Simulation summary

## LiAg3Pd2H4 (Amm2, no. 38)
DFT (r2SCAN) results
density of states within about 0.4 eV of the Fermi level: 0.116 states/eV per atom

## Re2RuPtSi2 (100) surface (Pmn21, no. 31), 5.9 Å thick layer
SevenNet-0 (machine-learned potential) results
surface energy: 1.72 J/m²

## Cu3Se2 (100) surface (P-421m, no. 113), 9.4 Å thick layer
DFT-PBEsol results
mean distance to the nearest neighbour: 2.338 Å
distance between the film's outermost nuclei: 9.131 Å
shortest distance between two atoms: 2.296 Å

## SnP2S6 (R3, no. 146), freestanding sheet, 2 monolayers
PBE+D3(BJ) results
electron affinity: 4.94 eV

## SnGeSe2 (Pmc21, no. 26), freestanding sheet, 1 monolayer
rev-vdW-DF2 results
energy of formation: -0.21 eV per atom

## InGaAl2O6 (Cm, no. 8)
DFT (LDA) results
remark: doubtful: the cell and its end members may not have kept one structure
energy of mixing from GaAlO3 and InAlO3 in the C2/m structure: 49.82 meV/atom

## Ta2NbWO8 (P-1)
DFT-PBEsol results
density: 9.215 g/cm³
mean distance to the nearest neighbour: 2.000 Å
lattice constant a: 4.948 Å
lattice constant b: 5.633 Å
lattice constant c: 5.698 Å
mean distance from Nb to its 6 nearest neighbours: 2.059 Å

## ZrN (P63/mmc, no. 194)
DFT (r2SCAN) results
lattice constant a: 3.187 Å
lattice constant c: 5.489 Å

## phenacite-type Ge3N4
BLYP+D3 results
calculated widest gap near the Fermi level: 2.439 eV
calculated gap between filled and empty levels: 2.439 eV

## In4Sb3P (P-43m, no. 215), Zn_{In}, x_Zn = 12.5%
DFT-PBE results
calculated gap between filled and empty levels: 0.000 eV

## cotunnite (PbCl2) (Pnma, no. 62)
PBE0 results
calculated widest gap near the Fermi level: 5.553 eV
calculated gap between filled and empty levels: 5.553 eV
experiment: band gap 4.86 eV (orthorhombic, 5 K, from n=1 and n=2 excitons, assumed hydrogenic, exciton series)

## ZrO2 (100) surface (P42/nmc, no. 137), 9.0 Å thick layer
HSE06@PBE results
calculated band gap: 4.89 eV
experiment: bulk ZrO2 (tetragonal, P42/nmc): band gap 5.8 eV

## Au, (001) surface slab, approximately 10 Å thick
DFT (r2SCAN) results
work function: 5.08 eV

## TiN (Immm)
DFT-PBEsol results
density of states within about 0.4 eV of the Fermi level: 0.407 states/eV per atom
Drude plasma energy (mean over directions): 7.910 eV
resistivity times mean free path, ρλ (mean over directions): 5.923 10⁻¹⁶ Ω m²
experiment: TiN (Fm-3m): plasma energy 7 eV

## Zn2Cd2SSeTe2 (Pm, no. 6)
DFT-PBEsol results
mean distance from Cd to its 4 nearest neighbours: 2.687 Å
mean distance from Zn to its 4 nearest neighbours: 2.530 Å

## HfZrS3Se (P3m1), neutral S vacancy (site 2 of 3), 24-atom cell
PBE+D3(BJ) results
remark: doubtful: the moment doesn't fit the electron count, so bands are partly filled on this k-mesh
calculated gap between filled and empty levels: 0.000 eV